Calculated properties

crystal & space group & case & method & remark & Δρ0,avg/c in the dilute limit [μΩ cm per at.%] & a-axis residual resistivity per atomic percent in the dilute limit [μΩ cm per at.%] & specific residual resistivity along the b axis (dilute limit) [μΩ cm per at.%] & out-of-plane (c-axis) residual resistivity per at.%, dilute limit [μΩ cm per at.%] \\
\hline
ZrSi2 & Cmcm & nearest-neighbor C_i–V_Zr pair & r2SCAN + defect scattering theory & not checked against measurements & 81.1 & 54.3 & 130 & 58.8 \\